Computed values

ScHfTaO$_{6}$(100) in No. 102, thickness t = 7.2 Å by HSEsol -> theoretical E$_{g}$ 5.00 eV